DFT results

With r2SCAN, we obtain for TiCoRhGa (F-43m) an average net Bader charge per Ti atom of 1.45 e, an average net Bader charge per Co atom of -0.36 e, an average net Bader charge per Rh atom of -1.27 e and an average net Bader charge per Ga atom of 0.18 e.
Calculations on GdGaGe2O7 (P21/c) with r2SCAN yield a Nv at 300 K of 4.1e+20 cm⁻³, an E(VB) − E(VB−1) in the spin channel of the valence-band maximum of 0.00 eV and a magnitude of the VBM offset between spin channels of 0.02 eV.
Calculations on PbSeBr6 (R-3) with r2SCAN+rVV10 yield an electron effective mass of 0.69 m₀.
Calculations on La2ZnHfO6 (R-3) with r2SCAN yield a density ρ of 7.77 g/cm³.
Calculations on Zr6AuAl intermetallic (P4/mmm) with r2SCAN yield a modulus of elasticity in shear of 44.0 GPa, a modulus of elasticity in tension of 116 GPa, a Poisson ratio (ν) of 0.32, a density ρ of 7.66 g/cm³, a bulk modulus of elasticity of 109 GPa and an A^U of 0.29.
With r2SCAN+U, we obtain for Co2MnPaO6 (cobalt manganese protactinium oxide) (P1) an enthalpy of formation of -2.32 eV per atom.
Calculations on Y8BTe4S3 (R-3m) with r2SCAN+rVV10 yield an average net Bader charge per Y atom of 1.69 e, an average net Bader charge per B atom of -2.58 e, an average net Bader charge per Te atom of -1.42 e and an average net Bader charge per S atom of -1.74 e.
With r2SCAN+rVV10, we obtain for CaEuI4 (calcium europium iodide) (P2/m) an onset of opposite-spin states below the top of the valence band of 2.57 eV and an energy of the other spin channel's band edge above the conduction band minimum of 0.30 eV.